Computed values

Te substituting for S (next to 2 Hf and 1 Zr) in a sheet of HfZrS2Se2 (1 in 12) was studied in DFT-HSE06 (remark: doubtful), where its E_vac − E_VBM equals 6.33 eV.
Within DFT-HSE06, substitutional copper on the silver site in rhombohedral AgAlS2 (silver aluminum sulfide) [R-3m] (with 7.69% copper) is found to have a cell parameter a of 3.541 Å, a c-axis lattice parameter of 21.75 Å, an average of the 2 shortest interatomic distances from the doping site of 2.209 Å and a change in cell volume per atom of -0.434 %.